First-principles data

When undoped SiC (2H, P63mc) is measured, the band gap is 3.2 eV. At the revPBE+D3 level, neutral lithium at an interstitial site in 2H-SiC (under +1.5% of biaxial strain in the (0001) plane, 36-atom cell) shows a theoretical widest band gap in the vicinity of the Fermi level of 2.416 eV and a theoretical HOMO-LUMO energy gap ΔEHL of 0.000 eV. At the PBE level, the CuBiOTe (100) surface (P4/nmm) (4.1 Å film) shows a mean density of states in a window of roughly ±0.2 eV centred on EF of 0.139 states/eV per atom. According to PET-OMAD-S+D3(BJ) (machine-learned potential), beta-MgCl2 (P-3m1) has an incompressibility of 32 GPa. According to SCAN, Bi substituting for As in NbSiAs (P4/nmm) (1 in 8) has a mean density of states in a window of roughly ±0.4 eV centred on EF of 0.232 states/eV per atom. According to PBE, GaBiO3 (R3c) has a crystallographic density Dx of 8.568 g/cm3, a mean nearest-neighbour distance of 2.031 angstrom, a lattice parameter a of 5.602 angstrom, a cell parameter along the c axis of 13.98 angstrom and an average distance between Ga and its 6 nearest neighbours of 2.045 angstrom. At the SevenNet-0 (machine-learned potential) level, the Li5Mg (10-10) surface (P-62m) (18.3 Å film) shows an E_surf of 0.4 J/m2. At the PBE level, a two-dimensional crystal of SnPtSe4 (C2/m) (2 layers) shows an EA of 4.8 eV. At the rev-vdW-DF2 level, a sheet of PbSe (Cmcm) (2 layers) (remark: doubtful) shows an electron effective mass m* of 0.12 m_0. At the r2SCAN level, a (100) film of Fe2Co4Ni (about 10 Å thick (on the ordered crystal's own axes), with Mn for the outermost Co) shows a theoretical band gap of 0.0 eV. At the MACE-MPA-0 (machine-learned potential) level, RuNiGe2 (P21) shows an incompressibility of 141 GPa. According to PBEsol, the (100) surface of NaGeNO (Pca21) (8.4 Å film) has an E_surf of 1.1 J/m2. According to PBEsol, ZnZrO3 (R3c) has an incompressibility of 174 GPa. At the PBE+D3(BJ) level, a rhodium atom occupying a platinum lattice site (next to 6 Se) in Pt3S2Se4 (P-3m1) (1 in 12) shows a substitutional energy of -0.4 eV. According to PBE, the rock-salt ScN (001) surface (Fm-3m) (11.3 Å film) has a mean nearest-neighbour distance of 2.209 angstrom, a geometric slab thickness excluding atomic radii of 8.937 angstrom and a shortest interatomic contact of 2.185 angstrom. According to PBE, the (010) surface of Pt2GeSi (P21/m) (3.6 Å film) (remark: doubtful: it includes the strain energy of another functional's geometry) has an E_surf of 0.9 J/m2. According to HSE06@PBE, the (100) surface of Li3PS4 (I-42m) (14.0 Å film) has an EA of 3.4 eV.